First-principles data

At the DFT (r2SCAN) level, Y5AgS8 [I-4] shows an electrons per atom (filled shells, Ag 4d) of 9.9, a band centre from the valence band top (filled shells, Ag 4d) of -2.87 eV, an electrons per atom (filled shells, Y 4d) of 1.8, an electrons per atom (filled shells, S 3p) of 4.8 and a band centre from the valence band top (filled shells, S 3p) of -2.63 eV.

At the r²SCAN+rVV10 level, orthorhombic La2 Pd1 Te1 [#63] shows an electrons per atom (filled shells, La 5d) of 2.1, a band centre from the Fermi level (filled shells, La 5d) of -2.34 eV, an electrons per atom (filled shells, La 4f) of 0.2, a band centre from the Fermi level (filled shells, La 4f) of -2.24 eV, an electrons per atom (filled shells, Pd 4d) of 9.2 and a band centre from the Fermi level (filled shells, Pd 4d) of -3.17 eV.

At the DFT (r2SCAN) level, orthorhombic Al1 Au3 Ba1 [#71] shows an electrons per atom (filled shells, Ba 5p) of 6.0, a band centre from the Fermi level (filled shells, Ba 5p) of -14.06 eV, an electrons per atom (filled shells, Au 5d) of 9.7, a band centre from the Fermi level (filled shells, Au 5d) of -4.72 eV, an electrons per atom (filled shells, Al 3p) of 2.6 and a band centre from the Fermi level (filled shells, Al 3p) of -3.16 eV.

At the DFT (r2SCAN) level, tetragonal La1 Sc1 Sn1 [#129] shows an electrons per atom (filled shells, La 5d) of 2.1, a band centre from the Fermi level (filled shells, La 5d) of -1.71 eV, an electrons per atom (filled shells, La 4f) of 0.1, a band centre from the Fermi level (filled shells, La 4f) of -1.35 eV, an electrons per atom (filled shells, Sc 3d) of 1.8 and a band centre from the Fermi level (filled shells, Sc 3d) of -1.43 eV.

According to DFT (r2SCAN), monoclinic Am2 Ce3 O10 [#12] has an electrons per atom (filled shells, Am 5f) of 5.9, a band centre from the valence band top (filled shells, Am 5f) of -1.16 eV, an electrons per atom (filled shells, O 2p) of 4.6 and a band centre from the valence band top (filled shells, O 2p) of -2.61 eV.

At the r²SCAN+rVV10 level, NaTlIn2Br4 [P2/m] shows an electrons per atom (filled shells, Br 4p) of 5.4 and a band centre from the valence band top (filled shells, Br 4p) of -3.19 eV.

According to r²SCAN+rVV10, monoclinic GaBi (gallium bismide) [#12] has an electrons per atom (filled shells, Ga 4s) of 1.3, a band centre from the Fermi level (filled shells, Ga 4s) of -5.49 eV, an electrons per atom (filled shells, Ga 4p) of 1.8, an electrons per atom (filled shells, Bi 6s) of 1.8, a band centre from the Fermi level (filled shells, Bi 6s) of -10.78 eV and an electrons per atom (filled shells, Bi 6p) of 3.0.

According to DFT (r2SCAN), Pb2As2O7 [C2/m] has an electrons per atom (filled shells, As 4p) of 1.2, a band centre from the valence band top (filled shells, As 4p) of -5.41 eV, an electrons per atom (filled shells, O 2p) of 5.0 and a band centre from the valence band top (filled shells, O 2p) of -3.15 eV.

At the r²SCAN+rVV10 level, monoclinic Cl2 Cs1 Li1 [#15] shows an electrons per atom (filled shells, Cs 5p) of 6.0, a band centre from the valence band top (filled shells, Cs 5p) of -5.92 eV, an electrons per atom (filled shells, Cl 3p) of 5.8 and a band centre from the valence band top (filled shells, Cl 3p) of -0.72 eV.

At the DFT (r2SCAN) level, orthorhombic Ca3 Rh3 Si2 [#62] shows an electrons per atom (filled shells, Rh 4d) of 8.7, a band centre from the Fermi level (filled shells, Rh 4d) of -2.41 eV, an electrons per atom (filled shells, Si 3p) of 3.1 and a band centre from the Fermi level (filled shells, Si 3p) of -3.30 eV.

At the r²SCAN+U level, parageorgbokiite (Cu5O2(SeO3)2Cl2) shows an electrons per atom (filled shells, Cu 3d) of 9.2, a band centre from the valence band top (filled shells, Cu 3d) of -3.45 eV, an electrons per atom (filled shells, Se 4p) of 2.1, a band centre from the valence band top (filled shells, Se 4p) of -5.35 eV, an electrons per atom (filled shells, Cl 3p) of 5.6 and a band centre from the valence band top (filled shells, Cl 3p) of -2.24 eV.

At the DFT (r2SCAN) level, hexagonal As3 Mg1 Ni6 P1 [#187] shows an electrons per atom (filled shells, P 3p) of 4.0 and a band centre from the Fermi level (filled shells, P 3p) of -5.80 eV.

According to DFT (r2SCAN), Sr2Co12P7 [P-6] has an electrons per atom (filled shells, Co 3d) of 8.0, a band centre from the Fermi level (filled shells, Co 3d) of -2.17 eV, an electrons per atom (filled shells, P 3p) of 3.9 and a band centre from the Fermi level (filled shells, P 3p) of -5.09 eV.

At the r²SCAN+rVV10 level, C32H30Cu2N6O6 [P-1] shows an electrons per atom (filled shells, C 2p) of 2.6, a band centre from the valence band top (filled shells, C 2p) of -5.84 eV, an electrons per atom (filled shells, O 2p) of 4.7 and a band centre from the valence band top (filled shells, O 2p) of -4.66 eV.

According to r²SCAN+rVV10, triclinic Bi1 In1 Mg3 [#2] has an electrons per atom (filled shells, In 5s) of 1.6, a band centre from the Fermi level (filled shells, In 5s) of -5.42 eV, an electrons per atom (filled shells, In 5p) of 3.0, a band centre from the Fermi level (filled shells, In 5p) of -2.69 eV, an electrons per atom (filled shells, Bi 6s) of 1.9 and a band centre from the Fermi level (filled shells, Bi 6s) of -11.22 eV.

At the DFT (r2SCAN) level, tetragonal Fe1 Rh2 Ta1 [#123] shows an electrons per atom (filled shells, Ta 5d) of 3.8, a band centre from the Fermi level (filled shells, Ta 5d) of -3.31 eV, an electrons per atom (filled shells, Fe 3d) of 6.6, a band centre from the Fermi level (filled shells, Fe 3d) of -2.82 eV, an electrons per atom (filled shells, Rh 4d) of 8.3 and a band centre from the Fermi level (filled shells, Rh 4d) of -3.11 eV.